compound	space group	case	lab value	theory	remark	result
GaN₅O₁₄	I4̄	biaxially strained by +1.5% in the (001) plane	-	rev-vdW-DF2	doubtful	direction-averaged hole mass mh (harmonic mean) 8.866 mₑ
ordered WSe₀.₂₅S₁.₇₅	Cm	-	-	GFN1-xTB (tight binding)	-	direction-averaged hole mass mh (harmonic mean) 0.675 mₑ
Zn₆S₂Se₃Te	Cm	-	-	PBE+D3(BJ)	doubtful	direction-averaged hole mass mh (harmonic mean) 0.295 mₑ
zincospiroffite (Zn₂Te₃O₈)	-	-	-	r2SCAN meta-GGA	doubtful	direction-averaged hole mass mh (harmonic mean) 4.291 mₑ
ordered MoS₁.₅Se₀.₅	C2/m	biaxially strained by -0.8% in the (100) plane	-	PBE+D3(BJ)	-	direction-averaged hole mass mh (harmonic mean) 0.847 mₑ; strain energy 2.082 meV atom⁻¹; average in-plane normal stress (+ tensile, − compressive) -2.175 GPa
MgAl2SnO6	R32	at 8 GPa	-	SCAN	-	direction-averaged hole mass mh (harmonic mean) 0.748 mₑ
rutile TiO2	P42/mnm	+2.4% biaxial strain in the (110) plane	unstrained TiO2 (anatase, I41/amd): hole mass 0.8 m_e (298 K)	r2SCAN meta-GGA	-	direction-averaged hole mass mh (harmonic mean) 2.598 mₑ
ordered In₀.₆Al₀.₄As	Imm2	-	-	GGA-PBE	-	direction-averaged hole mass mh (harmonic mean) 0.090 mₑ
delafossite CuRhO₂	R3̄m	-	-	GLLB-SC	-	direction-averaged hole mass mh (harmonic mean) 2.248 mₑ
GeSi2O6	C222	+3% uniaxial strain along [010]	-	GGA-PBE	doubtful	direction-averaged hole mass mh (harmonic mean) 3.140 mₑ
ordered PbS₀.₅Se₀.₂₅Te₀.₂₅	Pm	-	-	rev-vdW-DF2	-	direction-averaged hole mass mh (harmonic mean) 0.212 mₑ
Ge2SSe	Pmn21	-	-	DFT-LDA	-	direction-averaged hole mass mh (harmonic mean) 0.268 mₑ; arithmetic mean of the Voigt and Reuss shear moduli 30.99 GPa; Hill Young's modulus EH 76.44 GPa; ν (Hill average) 0.233